Computed values

MgZnSe₂ in Fdd2 / GGA-PBEsol (remark: doubtful: it relaxed to a cell whose proportions differ from the given one's by over 8%) / volume per atom: 24.2 Å³ per atom